Simulation summary

Crystal  Case  Functional  Remark  Result
amorphous Ga-Zn-O with Ga:Zn = 1:2  Zn atom (bonded to 4 O at 1.94 to 2.02 Å) (the lower in coupling of 2 such), sample 7, generated by quenching, no defect introduced  LAK on r2SCAN geometries  such values missed their lab check; a learned potential made the glass  ⁶⁷Zn quadrupole coupling C_Q (eQV_zz/h) -13.9 MHz
amorphous Ga-Zn oxide (Ga:Zn = 1:5)  Zn atom (bonded to 3 O; to 4 O without the defect; 2.29 Å from the defect) at an O vacancy (charge +2; the missing O was bonded to 1 Ga and 2 Zn; nearest metals Zn at 2.2 Å, Zn at 2.3 Å, Ga at 2.7 Å, Ga at 3.1 Å and Zn at 3.3 Å)  HSE06 on r2SCAN geometries  such values missed their lab check; a learned potential made the glass; includes a lasting rearrangement of the glass  ⁶⁷Zn quadrupole coupling C_Q (eQV_zz/h) 54.5 MHz
amorphous phase of In-Ga-Zn-O with 2:1:2 cation stoichiometry  Zn atom (bonded to 4 O; 2.53 Å from the defect) at interstitial H (charge +1; as a hydroxyl; nearest metals Zn at 2.5 Å, In at 2.7 Å, Zn at 2.7 Å, In at 2.8 Å and In at 3.5 Å)  HSE06 on r2SCAN geometries  such values missed their lab check; a learned potential made the glass; includes a lasting rearrangement of the glass; the sign means little, as η is near 1  ⁶⁷Zn quadrupole coupling C_Q (eQV_zz/h) -6.8 MHz
amorphous phase of In-Ga-Zn-O with 1:3:2 cation stoichiometry  Zn atom (bonded to 4 O; 3.34 Å from the defect) at an O vacancy (charge 0; the missing O was bonded to 2 In and 1 Ga; nearest metals In at 1.3 Å, In at 1.8 Å, Ga at 2.9 Å, Zn at 3.3 Å and Zn at 3.5 Å)  LAK on r2SCAN geometries  such values missed their lab check; a learned potential made the glass  ⁶⁷Zn quadrupole coupling C_Q (eQV_zz/h) 31.2 MHz
amorphous In-Zn-O with In:Zn = 1:5  Zn atom (bonded to 4 O at 1.94 to 1.98 Å), sample 6, generated by quenching, no defect introduced  LAK on r2SCAN geometries  such values missed their lab check; a learned potential made the glass  ⁶⁷Zn quadrupole coupling C_Q (eQV_zz/h) 9.3 MHz
amorphous Ga-Zn-O with Ga:Zn = 2:1  Zn atom (bonded to 4 O; 3.72 Å from the defect) at an O vacancy (charge 0; the missing O was bonded to 2 Ga and 1 Zn; nearest metals Ga at 1.5 Å, Ga at 1.7 Å, Zn at 2.6 Å, Zn at 3.2 Å and Ga at 3.6 Å)  LAK on r2SCAN geometries  such values missed their lab check; a learned potential made the glass; the sign means little, as η is near 1  ⁶⁷Zn quadrupole coupling C_Q (eQV_zz/h) 13.2 MHz
amorphous phase of In-Ga-Zn-O with 5:1:6 cation stoichiometry  Zn atom (with a share of the trapped electrons; neighbours O at 2.08, 2.11 and 2.17 Å; nearest metal Zn at 2.60 Å; 1.56 Å from the defect) at an O vacancy (charge 0; the missing O was bonded to 4 Zn; nearest metals Zn at 1.6 Å, Zn at 1.6 Å, Zn at 1.7 Å, Zn at 2.1 Å and Ga at 3.5 Å)  DFT (r2SCAN)  such values missed their lab check; a learned potential made the glass  ⁶⁷Zn quadrupole coupling C_Q (eQV_zz/h) 14.1 MHz; electric-field-gradient (EFG) asymmetry η 0.62
amorphous In-Zn-O with In:Zn = 1:1  Zn atom (bonded to 4 O at 1.93 to 2.00 Å), sample 6, generated by quenching, no defect introduced  r2SCAN with semicore states  such values missed their lab check; a learned potential made the glass  ⁶⁷Zn quadrupole coupling C_Q (eQV_zz/h) 20.9 MHz